Computed values

With r2SCAN, we obtain for Al on Zr's site near the interface of amorphous ZrO2 on amorphous Al2O3 (2.7 Å into the amorphous ZrO2 from interface 1, at a site bonded to 8 O) (remark: one site in one model; a metastable level in HSE06; includes a wider rearrangement of the stack; involves a charge at which the stack's own anions bond to each other; the same calculation in HSE06 missed its lab check) a Fermi level above the amorphous ZrO₂ VBM at which charge states +1 and 0 have equal formation energy of 1.05 eV.